When the reaction AlCl3* → AlCl2* + Cl* on Al/Co-terminated CoAl(110) precovered with 14.3 Al per nm² (0.91 nm² cell) is calculated with rev-vdW-DF2, the Al-Cl separation at the saddle point for the dissociating bond is 2.92 Å, the magnitude of the imaginary frequency at the transition state in the rigid-slab approximation is 123 cm^-1, the net Bader charge of the adsorbate at the transition state is -1.52 e and the zero-point vibrational energy correction to the forward reaction barrier is -0.01 eV.

When the cleavage of Al(CH₃)Cl₂* into Al(CH₃)Cl* and Cl* on Al/Cu-terminated η2-CuAl(001) (setting with b shortest and a longest) is calculated with rev-vdW-DF2, the Al-Cl separation at the saddle point for the dissociating bond is 3.48 Å, the magnitude of the imaginary frequency at the transition state in the rigid-slab approximation is 75 cm^-1, the net Bader charge of the adsorbate at the transition state is -1.34 e and the zero-point vibrational energy correction to the forward reaction barrier is -0.02 eV.

When the reaction AlCl3* → AlCl2* + Cl* on Al-terminated RuAl(100) precovered with 1.9 tmm per nm² (1.07 nm² cell, tmm: trimethylenemethane) is calculated with rev-vdW-DF2 (remark: the saddle has no imaginary mode on a rigid slab; the saddle is mainly another motion than the bond's breaking), the Al-Cl separation at the saddle point for the dissociating bond is 4.00 Å, the net Bader charge of the adsorbate at the transition state is -1.58 e and the zero-point vibrational energy correction to the forward reaction barrier is -0.03 eV.

When the reaction AlCl3* → AlCl2* + Cl* on Al/Sc-terminated Al3Sc(111) precovered with 5.2 I per nm² (1.16 nm² cell) is calculated with rev-vdW-DF2 (remark: the saddle has no imaginary mode on a rigid slab; the layer rearranges into a higher form than its reference, and a lower one may exist), the Al-Cl separation at the saddle point for the dissociating bond is 3.13 Å, the net Bader charge of the adsorbate at the transition state is -0.89 e and the zero-point vibrational energy correction to the forward reaction barrier is -0.02 eV.